Substitutional nickel on the aluminum site (Ni_{Al}) in Al7BN8 (Cm, No. 8) (ordered alloy, Wyckoff position 4b, coordinated by 4 N at an average distance of 1.90 Å) was studied in HSE06, where its nearest-neighbour Ni–N distance, charge state +3 equals 1.81 Å, its off-center displacement of Ni (charge state +3) equals 0.16 Å, its nearest-neighbour Ni–N distance, charge state +2 equals 1.87 Å, its off-center displacement of Ni (charge state +2) equals 0.21 Å, its nearest-neighbour Ni–N distance, charge state 0 equals 1.88 Å and its off-center displacement of Ni (charge state 0) equals 0.01 Å.

Within r²SCAN, O_i at the 52.2° Σ75 (3 -4 0)/(2 -11 10) asymmetric GB in NiAl (CsCl type) (position 73 in the MLIP stability order of 141 sites (most stable = 1), coverage of 0.81 solute atoms per nm²) (remark: not checked against measurements; counted from an added atom in the bulk, though it's lower there on a host's site; it moved off that site as it relaxed; may depend on the cell's size) is found to have a segregation energy from an interstitial site in bulk NiAl (negative if bound) of -1.55 eV.

A surface Hf atom (bonded to 6 O; 0.8 Å below the adsorbate-free surface's top heavy atom) beside intact adsorbed SiH4 on bare monoclinic HfO2(001) (coverage 0.95 per nm²) was studied in r2SCAN ΔSCF on r2SCAN+rVV10 geometries (remark: its lab check passed, but had no case like this; the surface is metastable, as it has a lower form; its calibration, in a metal, may not carry over; at best metastable, as a reacted form is lower; a bond of the surface opens; less sure for a transition metal in a compound), where its Hf 4f7/2 binding energy (referenced to the vacuum level of the adsorbate-free surface, calibrated to one measured line) equals 22.23 eV.

A Tc dopant on a Ga site in gallium phosphide (GaP) (charge -1, spin 1/2, about C3v symmetry, nucleus: P with 1 Tc at 2.29 Å and 3 Ga at 2.34 to 2.37 Å, 2.29 Å from the atom with the most spin, mean of 3 alike) was studied in PBEsol on HSE06 geometries, where its net spin within the atom's Voronoi cell equals 0.033 electrons.